Computed values

rhombohedral MoS2(0001) with a cubic LiBr(100) overlayer by r²SCAN+rVV10 with HSE06 band edges => hole barrier from LiBr into MoS2 -1.53 eV, electron barrier from MoS2 into LiBr 3.19 eV